compound & space group & theory & result \\
\hline
cubic perovskite PaRbO$_{3}$ & - & r2SCAN & mean Bader basin volume (Rb) 22.7 Å³; mean Bader basin volume (Pa) 15.7 Å³; mean Bader basin volume (O) 15.2 Å³ \\
Ca3Pd2Zn4 & C2/m & r2SCAN & mean Bader basin volume (Ca) 14.4 Å³; mean Bader basin volume (Pd) 27.7 Å³; mean Bader basin volume (Zn) 22.3 Å³ \\
Zn$_{4}$MgCa$_{2}$Ba & R$\bar{3}$m & r2SCAN & mean Bader basin volume (Ba) 33.4 Å³; mean Bader basin volume (Ca) 15.7 Å³; mean Bader basin volume (Mg) 10.6 Å³; mean Bader basin volume (Zn) 34.5 Å³ \\
WBaS$_{4}$ & P2$_{1}$/c & r2SCAN+rVV10 & mean Bader basin volume (Ba) 26.7 Å³; mean Bader basin volume (W) 15.2 Å³; mean Bader basin volume (S) 31.7 Å³ \\